First-principles data

CaAlAsO [P6_3mc, #186]
functional: r²SCAN+D3(BJ)
conduction-band effective mass: 0.32 mₑ

Rh5Zn4Si [P4/mmm], (101) surface, 8.7 Å film
functional: r²SCAN
average DOS within approximately ±0.2 eV of the Fermi level: 0.561 states/eV per atom

Sr2Au3Ag [Cm, #8], neutral Au vacancy (V_Au) (site 3 of 3), 24-atom cell, from the pure elements
functional: optPBE-vdW
remark: doubtful: it includes the strain energy of another functional's geometry
energy of formation: 1.23 eV

GaAlPSb [P3m1, #156], neutral P vacancy (V_P) (site 2 of 3), 48-atom cell, from the pure elements
functional: LDA
remark: doubtful: it includes the strain energy of another functional's geometry
energy of formation: 2.59 eV

SnPtSe4 [C2/m, #12]
functional: MS2
calculated E_gap: 0.51 eV

SrCo2Al9 [P6/mmm, #191], Ni incorporated on the Co sublattice (Ni_Co), 1 in 4
functional: r²SCAN
unit cell dimension a: 7.838 Å
unit cell dimension c: 3.916 Å
average bond length at the dopant site (9 nearest neighbors): 2.462 Å
relative change in volume per atom: 0.112 %

Co2ZrSi2 [I4/mmm, #139], Ga incorporated on the Zr sublattice (Ga_Zr), 1 in 5
functional: PET-MAD-S 1.6 (machine-learned potential)
substitution energy E_sub: 3.88 eV

Ta3ZnC2 [P6_3/mmc, #194], N incorporated on the C sublattice (N_C), 1 in 16
functional: TM
remark: doubtful: it includes the strain energy of another functional's geometry
substitution energy E_sub: -0.57 eV

Cr3Ir [Pm-3n, #223], Pt incorporated on the Ir sublattice (Pt_Ir), 1 in 8
functional: r²SCAN
unit cell dimension a: 4.615 Å
average bond length at the dopant site (12 nearest neighbors): 2.602 Å
relative change in volume per atom: 0.230 %

HgCoC4N4S4 [C2, #5]
functional: r²SCAN
largest local magnetic moment (spin contribution): 2.488 μB

YScTa2Ir4SbP3 [Pm, #6]
functional: TPSS
remark: doubtful: it includes the strain energy of another functional's geometry
E_mix (ref. YScTa2Ir4Sb4 and YScTa2Ir4P4, both Pm): 21.83 meV atom⁻¹

MnAlTe4 [P2/m, #10], atomically thin sheet, 2 layers
functional: optB88-vdW
calculated E_gap: 0.00 eV

InGaF6 [R-3]
functional: HISS
calculated lowest direct bandgap: 8.354 eV
directional harmonic mean hole mass ⟨1/m_h*⟩⁻¹: 2.700 mₑ

Ti3TaRu2 [P4/mmm, #123]
functional: SOGGA
average DOS within approximately ±0.2 eV of the Fermi level: 0.666 states/eV per atom

TiCrMnAl [F-43m], (110) surface, 4.2 Å film
functional: rMS-RPBEl
remark: doubtful
calculated E_gap: 0.00 eV

In3Sn [I4/mmm, #139]
functional: r²SCAN
unit cell dimension a: 4.734 Å
unit cell dimension c: 9.506 Å

L11 PtCu [R-3m, #166], Cd incorporated on the Pt sublattice (Cd_Pt), 25% Cd
functional: PBEsol+SOC
average DOS within approximately ±0.4 eV of the Fermi level: 0.501 states/eV per atom

Cd4S3Te [R3m, #160], As incorporated on the S sublattice (As_S) (site 2 of 3), 1 in 12
functional: LDA
remark: doubtful: the moment doesn't fit the electron count, so bands are partly filled on this k-mesh
total spin magnetic moment of the cell: 0.560 μB
largest local magnetic moment (spin contribution): 0.057 μB

sodium bisulfide (NaHS) [Pmc2_1, #26]
functional: TASK
median optical transition energy: 10.54 eV

Ga2Al4N3P3 [P3m1, #156], neutral Ga vacancy (V_Ga) (3-fold site), 48-atom cell
functional: r²SCAN
remark: doubtful: the moment doesn't fit the electron count, so bands are partly filled on this k-mesh
total spin magnetic moment of the cell: 2 μB
largest local magnetic moment (spin contribution): 0.528 μB

ScZr4N4 [I4/m], P substituting for N, 1 in 16
functional: MS-B86bl
remark: doubtful: it includes the strain energy of another functional's geometry
substitution energy E_sub: 2.27 eV

Sc5Al3N8 [P4mm], neutral Al vacancy (site 2 of 2), 32-atom cell
functional: r²SCAN
remark: doubtful: the moment doesn't fit the electron count, so bands are partly filled on this k-mesh
total spin magnetic moment of the cell: 2.482 μB
largest local magnetic moment (spin contribution): 0.619 μB

Zn2Ge2Sb3As [C2, #5]
functional: GGA-PBEsol
VRH shear modulus G: 29.47 GPa
Hill-averaged Young's modulus: 75.12 GPa
largest normal-mode wavenumber at the simulation cell's Brillouin-zone center: 241.2 cm-1
E_mix (ref. ZnGeAs2 and ZnGeSb2, both I-42d): 10.75 meV atom⁻¹
ν_H: 0.274
longitudinal sound velocity v_l (polycrystalline): 4.120 km/s

LaPt3Al2 [Cmcm], (110) surface, 6.3 Å film
functional: r²SCAN
work function φ: 3.73 eV

Pd5BiSe [P4/mmm], neutral Bi vacancy, 28-atom cell
functional: GGA-PBEsol
remark: doubtful: the average over energy may be far from the value at the Fermi level itself, and can even change the other way
average DOS within approximately ±0.4 eV of the Fermi level: 0.585 states/eV per atom

GeBi2Te4 [R-3m, #166], Mg incorporated on the Bi sublattice (Mg_Bi), 1 in 8
functional: HSE06
remark: doubtful: it includes the strain energy of another functional's geometry
substitution energy E_sub: -0.77 eV

In2Sb2Se3Te3 [P1, #1], atomically thin sheet, 2 layers
functional: HSE06+D3(BJ)
remark: doubtful
work function φ: 5.52 eV

bismuth(III) fluoride (BiF3) [Cmcm, #63]
functional: HSE06
calculated E_gap: 6.44 eV

CrFe4Al6 [Immm, #71]
functional: r²SCAN
total magnetic moment per atom: 0.83 μB/atom

cobalt monoselenide (CoSe), Te incorporated on the Se sublattice (Te_Se) in a sheet, 1 in 18
functional: PET-OMat-S (machine-learned potential)
substitution energy E_sub: 0.35 eV

Hf4CuZn(110) surface [P4/mmm, #123], 6.7 Å film
functional: TM
work function φ: 4.17 eV

RuTlF6 [R-3, #148]
functional: GGA-PBEsol
largest local magnetic moment (spin contribution): 1.716 μB